DFT results

Task: estimate the r2SCAN result for orthorhombic Mn₃PdP₂ [Pmc2₁].
Answer: elastic constant C11 158 GPa, elastic constant C12 74.5 GPa, elastic constant C13 53.4 GPa, elastic constant C22 180 GPa, elastic constant C23 56.2 GPa and elastic constant C33 158 GPa

Q: What does r2SCAN give for tetragonal Hf₂Cd [I4/mmm]?
A: The elastic constant C11 is 196 GPa, the elastic constant C12 is 24.2 GPa, the elastic constant C13 is 71.9 GPa, the elastic constant C33 is 122 GPa, the elastic constant C44 is 70.5 GPa and the elastic constant C66 is 19.7 GPa.

Task: estimate the r2SCAN+rVV10 result for YPS4 [P-1].
Answer: elastic constant C45 1.0 GPa, elastic constant C46 -2.8 GPa and elastic constant C56 1.9 GPa

Task: estimate the r2SCAN result for monoclinic SrHfGe₂O₇ [C2].
Answer: elastic constant C46 20.1 GPa

Q: What does r2SCAN give for Y6NbO12 [R-3]?
A: The elastic constant C15 is 3.6 GPa.

Q: What does r2SCAN+rVV10 give for RbRe3Br10 [C2/m]?
A: The elastic constant C44 is 10.9 GPa, the elastic constant C55 is 6.1 GPa, the elastic constant C66 is 7.2 GPa, the elastic constant C15 is -4.9 GPa, the elastic constant C25 is 5.0 GPa and the elastic constant C35 is 1.7 GPa.

Task: estimate the r2SCAN result for monoclinic VMn₄Ga [C2/m].
Answer: elastic constant C44 103 GPa, elastic constant C55 75.1 GPa, elastic constant C66 99.7 GPa, elastic constant C15 -31.3 GPa, elastic constant C25 6.9 GPa and elastic constant C35 25.3 GPa

Q: What does r2SCAN+rVV10 give for luzonite-type In₃GaAs₄ [P4̄3m]?
A: The elastic constant C11 is 91.1 GPa, the elastic constant C12 is 49.1 GPa and the elastic constant C44 is 42.3 GPa.

Q: What does r2SCAN+rVV10 give for CaHf4Se8 [R-3m]?
A: The elastic constant C11 is 126 GPa, the elastic constant C12 is 27.6 GPa, the elastic constant C13 is 21.0 GPa, the elastic constant C33 is 48.7 GPa, the elastic constant C44 is 24.4 GPa and the elastic constant C14 is -9.4 GPa.

Q: What does r2SCAN give for monoclinic Ca₃CuRhO₆ [C2/c]?
A: The elastic constant C11 is 176 GPa, the elastic constant C12 is 95.7 GPa, the elastic constant C13 is 83.1 GPa, the elastic constant C22 is 175 GPa, the elastic constant C23 is 63.3 GPa and the elastic constant C33 is 228 GPa.

Task: estimate the r2SCAN result for monoclinic Sc₄GeTe₂Se [P2/m].
Answer: elastic constant C11 133 GPa, elastic constant C12 37.6 GPa, elastic constant C13 48.2 GPa, elastic constant C22 136 GPa, elastic constant C23 50.1 GPa and elastic constant C33 125 GPa

Q: What does r2SCAN give for monoclinic V₄Mo₂Al₃ [C2/m]?
A: The elastic constant C44 is 94.6 GPa, the elastic constant C55 is 42.6 GPa, the elastic constant C66 is 110 GPa, the elastic constant C15 is -9.8 GPa, the elastic constant C25 is 8.5 GPa and the elastic constant C35 is 4.7 GPa.

Task: estimate the r2SCAN result for Rb3(B12H12)I [R-3m].
Answer: elastic constant C11 26.0 GPa, elastic constant C12 9.5 GPa, elastic constant C13 10.2 GPa, elastic constant C33 22.2 GPa, elastic constant C44 12.9 GPa and elastic constant C14 2.0 GPa

Q: What does r2SCAN+rVV10 give for monoclinic C₃H₅N₅ [P2₁/c]?
A: The elastic constant C44 is 13.7 GPa, the elastic constant C55 is 3.7 GPa, the elastic constant C66 is 2.9 GPa, the elastic constant C15 is -1.0 GPa, the elastic constant C25 is -0.4 GPa and the elastic constant C35 is 8.6 GPa.

Task: estimate the r2SCAN+rVV10 result for monoclinic Rb₂TeSe₄ [C2/m].
Answer: elastic constant C44 10.1 GPa, elastic constant C55 14.4 GPa, elastic constant C66 17.8 GPa, elastic constant C15 -6.6 GPa, elastic constant C25 -5.4 GPa and elastic constant C35 -2.5 GPa

Task: estimate the r2SCAN+rVV10 result for monoclinic Tl₅I₂Br₃ [C2/m].
Answer: elastic constant C44 6.1 GPa, elastic constant C55 8.9 GPa, elastic constant C66 6.0 GPa, elastic constant C15 -4.1 GPa, elastic constant C25 -4.1 GPa and elastic constant C35 8.6 GPa

Q: What does r2SCAN give for monoclinic Ca₈PdAu₂ [C2/m]?
A: The elastic constant C46 is 5.5 GPa.

Q: What does r2SCAN give for monoclinic Sc₂NiSi₂ [C2/m]?
A: The elastic constant C46 is 11.6 GPa.

Task: estimate the r2SCAN+U result for monoclinic SrNi₂O₄ [P2₁/m].
Answer: elastic constant C11 256 GPa, elastic constant C12 65.7 GPa, elastic constant C13 97.7 GPa, elastic constant C22 256 GPa, elastic constant C23 61.9 GPa and elastic constant C33 207 GPa

Task: estimate the r2SCAN result for orthorhombic perovskite BaHfS₃.
Answer: elastic constant C44 39.3 GPa, elastic constant C55 45.6 GPa and elastic constant C66 40.9 GPa

Q: What does r2SCAN give for orthorhombic Ca₅LaAg₆ [Cmmm]?
A: The elastic constant C44 is 20.2 GPa, the elastic constant C55 is 19.3 GPa and the elastic constant C66 is 15.3 GPa.

Q: What does r2SCAN give for tetragonal MgZr₉In₂ [P4/mmm]?
A: The elastic constant C11 is 138 GPa, the elastic constant C12 is 71.5 GPa, the elastic constant C13 is 70.8 GPa, the elastic constant C33 is 138 GPa, the elastic constant C44 is 67.0 GPa and the elastic constant C66 is 66.3 GPa.

Task: estimate the r2SCAN result for cubic TaCoRhZn [F4̄3m].
Answer: elastic constant C11 278 GPa, elastic constant C12 182 GPa and elastic constant C44 118 GPa

Q: What does r2SCAN+U give for rhombohedral FeCrO₃ [R3̄]?
A: The elastic constant C15 is -7.2 GPa.